Simulation summary

gaseous AsH2(OtBu), name: (tert-butoxy)arsine by binary-encounter-Bethe (BEB) theory on G0W0 levels//ωB97X-D3(BJ) (remark: not checked against measurements) → electron-impact ionization rate coefficient (Maxwellian electrons, kT = 2 eV) 3.7e-16 m³/s, electron-impact ionization rate coefficient (Maxwellian electrons, kT = 3 eV) 3.3e-15 m³/s, electron-impact ionization rate coefficient (Maxwellian electrons, kT = 5 eV) 2.3e-14 m³/s, electron-impact ionization rate coefficient (Maxwellian electrons, kT = 10 eV) 1.2e-13 m³/s
the gas-phase dissociative electron attachment e⁻ + Hf(NiPr2)(OMe)3 → Hf(NiPr2)(OMe)2⁻ + OCH3 by ωB97M-V//ωB97X-D3(BJ) (remark: not checked against measurements) → thermochemical threshold energy at 0 K 4.90 eV
reaction TaF$_5$* → TaF$_4$* + F* on Al-terminated Al$_3$Ta(110) precovered with 7.2 CH$_3$ per nm², lateral cell area: 1.4 nm² by harmonic transition-state theory on RPBE//rev-vdW-DF2 (remark: an adsorbed state may be short-lived; the layer has a lower arrangement that the search missed; the saddle has no imaginary mode on a rigid slab; the layer rearranges into a lower form than its reference; may be too fast, as any rise to the separated fragments isn't counted; the reactant is unbound in this method, so this means little) → log10 of the forward rate constant in s⁻¹ (200 °C) 9.8, log10 of the forward rate constant in s⁻¹ (300 °C) 10.3, log10 of the forward rate constant in s⁻¹ (400 °C) 10.7
gallium arsenide GaAs [F$\bar{4}$3m], Sn substituting for Ga at the As core of a 90° Shockley partial, Burgers vector 1/6⟨112⟩, line along ⟨110⟩, glide plane (111), core structure: glide set, with the double-period reconstruction, one defect per 16.0 Å of line by DFT-r2SCAN → distance from Sn to its nearest atom (in the bulk, charge +1) 2.60 Å, Löwdin charge of Sn (in the bulk, charge +1) 0.50 e